DFT results

InGaZnO4 quenched into the amorphous state at 270 K ps⁻¹, O atom (bonded to 3 Ga; 2.90 Å from the defect) at an O vacancy (charge 0; the missing O was bonded to 1 Ga and 2 Zn; nearest metals Ga at 1.5 Å, Zn at 1.7 Å, Zn at 1.9 Å, Ga at 2.7 Å and Ga at 2.7 Å); LAK on r2SCAN geometries (remark: such values missed their lab check; a learned potential made the glass; includes a lasting rearrangement of the glass); C_Q(¹⁷O): 6.31 MHz